| formula | space group | system | functional | remark | result |
|---|---|---|---|---|---|
| AlScN₂ | Pmc2₁, No. 26 | -0.75% uniaxial strain parallel to [010] | GGA-PBEsol | without LO-TO splitting | highest optical phonon frequency at Γ 744 1/cm |
| Al₂Se₂Te | I4₁md, No. 109 | -1.5% uniaxial strain parallel to [100] | GGA-PBEsol | - | energy relative to the unstrained structure 1.031 meV/atom; tension-positive uniaxial stress -0.795 GPa |
| Zn₃CdMgTe₅ | R3m, No. 160 | - | r²SCAN | - | lowest q = 0 optical phonon frequency ν_opt (minus sign if imaginary) 23.93 1/cm; relative permittivity εr (electronic contribution, averaged over directions) 7.136; orientationally averaged refractive index in the long-wavelength limit 2.671 |
| Zn₅Si | P6̄2m, No. 189 | - | PET-OMat-S (machine-learned potential) | without LO-TO splitting | highest optical phonon frequency at Γ 216 1/cm |